Simulation summary

## cubic Fr2NaCmI6 [Fm-3m]
r2SCAN+rVV10 results
net magnetic moment: 7 μB per formula unit
volume magnetization μ0M: 0.18 T